{"compound": "one Ni atom on free-standing pristine monolayer h-BN, at 4% biaxial tension", "method": "r2SCAN+rVV10", "remark": "not checked against measurements", "trans-sheet penetration energy barrier measured from the as-landed position [eV]": 3.51}
{"compound": "Y/1H-NbS2 free-standing monolayer with one S2 double vacancy, both S atoms of a column removed (one Y atom)", "method": "r2SCAN+rVV10 on rev-vdW-DF2 geometries", "remark": "not checked against measurements; noisy, as this method makes the sheet falsely magnetic", "trans-sheet penetration energy barrier measured from the as-landed position [eV]": 2.11}
{"compound": "Mn single atom on pristine 1T-phase PtSe2 monolayer, free-standing", "method": "RPBE on r2SCAN+rVV10 geometries", "remark": "not checked against measurements; may not be converged; a trap on the path costs more to leave; assumes that the spin changes freely", "trans-sheet penetration energy barrier measured from the as-landed position [eV]": 0.76}
{"compound": "single Ti atom adsorbed on unsupported monolayer h-BN with an O-substituted B vacancy (3 rim sites occupied by O)", "method": "HSE06+rVV10 on r2SCAN+rVV10 geometries", "remark": "not checked against measurements", "trans-sheet penetration energy barrier measured from the as-landed position [eV]": 1.77}
{"compound": "one Mo atom on free-standing monolayer 1H-NbS2 with two S vacancies, one in each face and as close as they can be", "method": "RPBE on rev-vdW-DF2 geometries", "remark": "not checked against measurements", "trans-sheet penetration energy barrier measured from the as-landed position [eV]": 2.10}
{"compound": "one Ru adatom on 4% biaxially tensile-strained free-standing monolayer 1H-MoS2 with two S vacancies, one on each face, as near as they can be", "method": "rev-vdW-DF2 on r2SCAN+rVV10 geometries", "remark": "not checked against measurements; assumes that the spin changes freely; leaving the opening costs more", "trans-sheet penetration energy barrier measured from the as-landed position [eV]": 0.65, "activation energy for penetration of the sheet from its lowest-energy site [eV]": 0.96}
{"compound": "one Au atom on free-standing pristine monolayer h-BN, at 4% biaxial tension", "method": "RPBE on r2SCAN+rVV10 geometries", "remark": "not checked against measurements", "trans-sheet penetration energy barrier measured from the as-landed position [eV]": 7.38}
{"compound": "Ru single atom + V_Se(top) in free-standing 1T-PtSe2 monolayer", "method": "HSE06+rVV10 on r2SCAN+rVV10 geometries", "remark": "not checked against measurements; the top is a crossing of two electronic states", "activation energy for passing through the sheet from above, starting from the landing site [eV]": 3.01, "E_a for penetration of the sheet from below, from the landing site [eV]": 0.15}